the monoclinic ordered Mg<sub>0.6</sub>Zn<sub>0.4</sub>O (100) surface (C2/m) (17.3 Å thin film) was studied in PBEsol, where its work function equals 5.19 eV.
A neutral Br vacancy in vacancy-ordered double perovskite Cs2PtBr6 (Fm-3m) (36-atom cell, from the pure elements) was studied in r2SCAN, where its formation energy E<sub>f</sub> equals 1.50 eV.